First-principles data

## Mg₂Cd₃SeTe₄ [Cm]
DFT (r2SCAN) results
volume: 33 Å³/atom